Calculated properties

According to r2SCAN ΔSCF on r2SCAN+rVV10 geometries, a surface Ti atom (bonded to H and 8 Si, and to Si of the adsorbate; level with the adsorbate-free surface's top heavy atom) beside reacted SiH2I2 (split into SiH2 (on Si and Ti) and 2 × I (on Ti)) on pristine C54 TiSi$_2$(001) (surface coverage 0.64 nm⁻²) (remark: its lab check passed, but had no case like this; the thin slab distorts; the surface is metastable, as it has a lower form; other products may be lower) has an E$_B$(Ti 2p3/2) − E$_B$(substrate Ti 2p3/2) of 0.51 eV, an initial-state component of the Ti 2p3/2 binding energy shift with respect to the substrate line of 0.82 eV and a final-state contribution to the Ti 2p3/2 core-level shift relative to the substrate peak of -0.31 eV.
According to CCSD(T)//ωB97X-D3(BJ), gaseous PtF (name: platinum monofluoride) (remark: not checked against measurements; includes a large, rough spin-orbit shift; a ground state's spin is unsure) has an adiabatic ionization energy of 9.90 eV.
According to LC-ωPBE-D3(BJ)/SMD//B3LYP-D4, the aqueous cleavage of the Ge-Si bond of Ge(OSiH3)(SiH3)2-SiH3 (a cluster model of SiGe under its native oxide) by OH⁻ (3 further explicit waters, etchant at 1 mol/L, associative path) (remark: this method missed its lab check; in ωB97M-V/SMD it lies below a neighboring minimum, so is no barrier from that side) has an activation free energy ΔG‡ from the isolated reactants to TS1 at 25 °C (H transfer with formation of the Ge-O bond) of 32.0 kJ mol⁻¹.
According to r2SCAN+rVV10, the reaction O-H* + W(NtBu)2(NMe2)2 → O-W(NtBu)2(NMe2)* + HNMe2 (first ligand exchange) on hydroxyl-covered α-Al$_2$O$_3$(0001) surface bearing 15.3 bridging OH groups nm⁻² (surface cell area 1.37 nm²) (remark: this method missed its lab check on barriers; a lower path may exist; includes a rearrangement after desorption) has a ΔE‡_overall, largest rise from any state to a subsequent one, desorption step included of 0.75 eV.
At the GGA-PBEsol level, rutile TiO2 with 2 Al for Ti and 1 O vacancy in 16 formula units (lowest arrangement found, stress-free, space group Cm, the ideal rutile cell's axes a ≤ b) (remark: the same calculation in r2SCAN+rVV10 missed its lab check; functionals disagree on whether it's polar; the cell is polar, so this may be a frozen ferroelectric's response; undoped rutile TiO2 comes out much too soft) shows a soft-mode frequency along the a axis of 65 1/cm, a soft-mode frequency (E ∥ b) of 65 1/cm, a soft-mode frequency (E ∥ c) of 65 1/cm, a relative contribution of the soft mode to the lattice dielectric constant along a of 0.26, a soft-mode share of the b-axis lattice permittivity of 0.26 and a soft-mode share of the c-axis lattice permittivity of 0.43.
According to DD-RSH-CAM, the point defect As$_{\mathrm{Ge}}$ in cristobalite-like GeSe$_2$ (I-42d, #122) has a closest arsenic–selenium distance, charge state +1 of 2.33 Å, a magnitude of the As displacement from its lattice site for defect charge +1 of 0.01 Å, a closest arsenic–selenium distance, charge state 0 of 2.39 Å, a magnitude of the As displacement from its lattice site for defect charge 0 of 0.18 Å, a closest arsenic–selenium distance, charge state -1 of 2.43 Å and a magnitude of the As displacement from its lattice site for defect charge -1 of 0.47 Å.
According to LDA on PBEsol geometries, randomly distributed Si_Hf substitutional defects in cubic HfN (hafnium nitride) (Fm-3m, #225) (2.9 defects per 100 lattice sites, i.e. 6% of the Hf sublattice) has a density of states at the Fermi level of 0.29 states/(eV atom).
According to LC-ωPBE-D3(BJ)/SMD//B3LYP-D4, aqueous Si-O scission with HF as the etching species (Si(OSiH$_3$)(OH)$_2$-OSiH$_3$ cluster for SiO$_2$) (1 further explicit water, etchant at 1 mol/L, associative path) (remark: this method missed its lab check) has a G$_{rel}$ of the reactant complex (RC) at 25 °C, with the infinitely separated reactants set to zero of 23.2 kJ mol⁻¹, a Gibbs activation energy ΔG‡ of TS1 measured from the separate reactants (2 H transfers with formation of the Si-F bond, 25 °C) of 83.8 kJ mol⁻¹, a relative free energy ΔG of the adduct IM1 at 25 °C (separated reactants taken as zero) of 29.3 kJ mol⁻¹, a TS2 free energy vs. free reactants (2 H transfers, 25 °C) of 71.4 kJ mol⁻¹, a Gibbs energy ΔG of the 2nd intermediate (addition complex) relative to the infinitely separated reactants at 25 °C of 44.2 kJ mol⁻¹ and a ΔG$_{PC}$ relative to isolated reactants (T = 25 °C) of 17.3 kJ mol⁻¹.
According to PBE0-D3(BJ), the gas-phase reaction AlH2(OiPr) → AlH3 + Me2CO (remark: not checked against measurements) has a reaction enthalpy ΔH$_r$ at T = 298 K of 187.1 kJ mol⁻¹ and a molar reaction entropy Δ_rS_m at 298 K and 1 bar of 152 J/(mol K).
According to RPBE, interstitial C at a Σ17 61.9° (1 -5 5)/(-7 -1 1) asymmetric GB in bcc Mo (position 54 in the MLIP stability order of 64 sites (most stable = 1), coverage of 0.71 solute atoms per nm²) (remark: not checked against measurements) has an E$_{seg}$ relative to the most stable site in bulk Mo (negative if bound) of -0.04 eV.
At the LDA level, w-Al$_{0.67}$Sc$_{0.33}$N:Ga with Ga at 50% of cation sites (fully relaxed, single Ga$_{24}$Sc$_{16}$Al$_8$N$_{48}$ SQS) (remark: the same calculation in r2SCAN+rVV10 missed its lab check) shows an ε$_∞$,⊥ of 5.94 and an ε∞ (E ∥ c) of 6.17.
According to RPBE//r2SCAN+rVV10, the etch step (*Si)3SiH + MeOH(g) → (*Si)3Si(OCH3) + H2(g) (MeOH replacing H) on Si(111):H with one H per top Si (surface unit cell of 1.15 nm²) (remark: not checked against measurements) has an adsorption energy of the unreacted molecule (negative = exothermic) of 0.15 eV, an energy of reaction between the separated reactants and the separated products of -0.30 eV, a ΔE$_{rxn}$ (separated reactants → adsorbed products, before desorption) of -0.28 eV and a ΔE$_{des}$ of the gaseous product of -0.01 eV.
At the HSE06 level, the Σ3 (111)[1-10] symmetric tilt grain boundary in rock-salt MgO (remark: from thin grains and few k-points, so it can be tenths of an eV off) shows a calculated forbidden gap of 6.19 eV, a highest occupied eigenvalue relative to the bulk VBM of 0.35 eV and an E$_{LUL}$ − E$_{CBM}$,bulk of 0.00 eV.
At the rev-vdW-DF2 level, the reaction NO* → N* + O* on Mo/Si-terminated tetragonal MoSi2(110) shows a transition-state N–O bond length for the bond being broken of 1.66 Å, an abs(ν$_{imag}$) at the TS, rigid slab of 326 1/cm, a total net Bader charge of the adsorbed species in the TS geometry of -2.04 e and a ΔE$_{ZPE}$‡ for the forward reaction of -0.03 eV.
At the r2SCAN+rVV10 level, the reaction O-H* + RuO4 → O-RuO3(OH)* on β-Si$_3$N$_4$(0001) surface with OH and NH densities of 6.0 and 6.0 nm⁻², respectively (1.50 nm² surface unit cell) (remark: the slab has a lower form) shows a d$_{TS}$(H–O) of the bond formed in the reaction of 1.08 Å, a d$_{TS}$(Ru–O) of the bond formed in the reaction of 2.34 Å, a d$_{TS}$(O–H) of the bond cleaved in the reaction of 1.39 Å, a lower bound on the magnitude of the imaginary vibrational frequency at the transition state of 502 1/cm and a ΔZPE‡ relative to the separated reactants of -0.08 eV.
At the HSE06 on r2SCAN geometries level, an O atom (bonded to 1 Ga and 3 Zn; 2.78 Å from the defect) at an O vacancy holding one H (charge +1; as H on metal; the missing O was bonded to 1 In, 1 Ga and 2 Zn; nearest metals Zn at 1.6 Å, In at 2.0 Å, Ga at 2.5 Å, Zn at 3.1 Å and Zn at 3.3 Å) in a-In–Ga–Zn–O with cation ratio In:Ga:Zn = 1:1:2 (remark: such values missed their lab check; a learned potential made the glass; includes a lasting rearrangement of the glass) shows a ¹⁷O NMR quadrupolar coupling parameter C_Q of 2.64 MHz.
According to HSE06 on r2SCAN geometries, an O atom (bonded to 3 In and 1 Ga; 3.50 Å from the defect) at an O vacancy (charge +2; the missing O was bonded to 2 Ga and 1 Zn; nearest metals Zn at 2.3 Å, Ga at 2.5 Å, Ga at 2.7 Å, In at 3.3 Å and Ga at 3.8 Å) in InGaZnO$_4$ in a low-density amorphous state at 5.24 g/cm³ (remark: such values missed their lab check; a learned potential made the glass; includes a lasting rearrangement of the glass) has a ¹⁷O NMR quadrupolar coupling parameter C_Q of -2.63 MHz.
At the PBEsol + a Boltzmann size-effect model level, cuprostibite (Cu$_2$Sb) (Fuchs–Sondheimer p = 0, no grain-boundary scattering, averaged over orientations) (remark: not checked against measurements; its bulk resistivity comes from a calculation that missed its lab check) shows a line resistivity at 295 K (5 nm CD, aspect ratio 1) of 30.7 micro-ohm cm, a line resistivity at 295 K (10 nm CD, aspect ratio 1) of 19.8 micro-ohm cm, a line resistivity at 295 K (20 nm CD, aspect ratio 1) of 14.2 micro-ohm cm and a line resistivity at 295 K (50 nm CD, aspect ratio 1) of 10.9 micro-ohm cm.
At the ωB97M(2)//PBE0-D3(BJ) level, the gas-phase reaction In(NMe2)(OH)2 → In(NMe2)(OH) + OH (remark: not checked against measurements) shows a bond dissociation enthalpy, ΔH_298 of 359.5 kJ mol⁻¹.
According to ωB97M-V//ωB97X-D3(BJ), the gas-phase dissociative ionization e⁻ + PMe2(NHtBu) → PMe2 + NHtBu⁺ (rearranged) + 2 e⁻ (remark: not checked against measurements) has a 0 K thermochemical limit for the reaction of 8.20 eV.
According to r2SCAN+SOC, δ-Ga (R-3m) (r2SCAN structure) has a Fermi velocity averaged over the Fermi surface of 10.2 ×10⁵ m/s.
At the r2SCAN with semicore states level, a Ga atom (bonded to 5 O at 1.88 to 2.03 Å) in amorphous In-Ga-Zn oxide (In:Ga:Zn = 4:1:1) (defect-free, quenched sample 4) (remark: such values missed their lab check; a learned potential made the glass; the sign means little, as η is near 1) shows a C_Q (e²qQ/h) of ⁷¹Ga of -20.1 MHz.
At the PBEsol (partly with r2SCAN force constants) + T-matrix and Boltzmann transport level, Si on Ga's site in zinc-blende GaSb (F-43m) (charge +1, no free-carrier scattering, 1e20 defects/cm³) (remark: the same calculation in r2SCAN missed its lab check on dopants that give free carriers; the defect's scattering is probably a little low; the host's gap nearly or wholly closes in this functional) shows a ⟨τ$_{ph}$-def⁻¹⟩ at 0.5 THz (IFC perturbation only) of 0.0044 ns⁻¹, a ⟨τ$_{ph}$-def⁻¹⟩ at 1 THz (IFC perturbation only) of 0.15 ns⁻¹, a ⟨τ$_{ph}$-def⁻¹⟩ at 1.5 THz (IFC perturbation only) of 8.4 ns⁻¹, a ⟨τ$_{ph}$-def⁻¹⟩ at 2 THz (IFC perturbation only) of 12 ns⁻¹ and a ⟨τ$_{ph}$-def⁻¹⟩ at 3 THz (IFC perturbation only) of 0.99 ns⁻¹.
According to a collision-limit estimate on CCSD(T)//PBE0-D3(BJ) with Lindemann falloff, the gas-phase reaction NbOCl3 → NbOCl2 + Cl (remark: not checked against measurements) has a lg(k$_{upper}$ / s⁻¹) at 300 °C, 100 Pa of N$_2$ of -22.3.